{"compound": "Ta2NbN3", "space_group": "Pmc21", "system": "ε_biax = +1.5% in the (100) plane, all other strains zero", "method": "PBE", "mean distance to the nearest neighbour [Å]": 2.107, "shortest distance from N to its first shell of neighbours [Å]": 2.054, "longest distance from N to its first shell of neighbours [Å]": 2.210}
{"compound": "YSc2AlN4", "space_group": "Cm", "system": "+1.5% isotropic strain within the (100) plane", "method": "r2SCAN", "lattice constant a [Å]": 10.46, "lattice constant b [Å]": 3.211, "lattice constant c [Å]": 5.736, "density [g/cm³]": 4.564, "mean distance to the nearest neighbour [Å]": 2.148, "shortest distance from Al to its first shell of neighbours [Å]": 2.010}
{"compound": "Pt2GeSi", "space_group": "Pmc21", "system": "-1% isotropic strain within the (001) plane", "method": "LDA", "theoretical band gap [eV]": 0.0}
{"compound": "Cs2SnBr3I3", "space_group": "R3m", "system": "+1% isotropic strain within the (11-20) plane", "method": "PBEsol", "hole mass (harmonic mean over directions) [m_e]": 0.617, "energy relative to the unstrained cell [meV/atom]": 0.450, "mean in-plane stress, positive in tension [GPa]": 0.199}
{"compound": "Pt2NiCuAl5", "space_group": "P3m1", "system": "at a pressure of 3 GPa", "method": "PBEsol", "density of states within about 0.2 eV of the Fermi level [states/eV per atom]": 0.486}
{"compound": "HfZrNb2N4", "space_group": "P2/m", "system": "+0.8% isotropic strain within the (001) plane", "method": "PBEsol", "volume [Å³ per atom]": 11}
{"compound": "Nb3CB2", "space_group": "Amm2", "method": "optB88-vdW", "energy of formation [eV per atom]": -0.3}
{"compound": "Co3NiSi8", "space_group": "C2/m", "system": "-2.4% uniaxial strain along [001]", "method": "r²SCAN+rVV10", "volume [Å³ per atom]": 12}